First-principles data

1. gaseous V(OH)2⁻, triplet, anion of: dihydroxovanadium: ωB97X-D3(BJ) (remark: a ground state's spin is unsure) V-O distance (center to ligand) 1.812 Å, O-V-O angle 179 degrees